First-principles data

| Formula | Method | Remark | Result |
|---|---|---|---|
| amorphous Se-Te-Ge-P (30 at.% Te, 20 at.% Ge and 10 at.% P, balance Se) | r2SCAN with HSE06's shift | a learned potential made the glass; this method failed a lab check: Tauc gap, between like materials | calculated band gap energy by the Tauc method 1.03 eV |
| amorphous Te0.5Ge0.44Se0.06 | r2SCAN with HSE06's shift | a learned potential made the glass; this method failed a lab check: Tauc gap, between like materials | calculated band gap energy by the Tauc method 0.385 eV |
| amorphous Zr28Hf27La23Ti22 oxide | r2SCAN with HSE06's shift | a learned potential made the glass | calculated band gap energy by the Tauc method 4.49 eV; refractive index at a wavelength of 633 nm 2.161 |
| amorphous Hf0.54Ti0.22Ta0.13Zr0.11O2.06 | r2SCAN with HSE06's shift | a learned potential made the glass | calculated band gap energy by the Tauc method 4.36 eV; refractive index at a wavelength of 633 nm 2.190 |